bare β-Ga₂O₃ (010) surface, surface Ga atom (bonded to 5 O; 1.7 Å below the adsorbate-free surface's top heavy atom) beside reacted SiHMe3 (split into C3H9Si (on O) and H (on Ga)), θ = 0.73 nm⁻² / r²SCAN+rVV10 (remark: the surface is metastable, as it has a lower form; other products may be lower) / shortest Ga–O bond length 1.86 angstrom / largest bond length d(Ga–O) 2.10 angstrom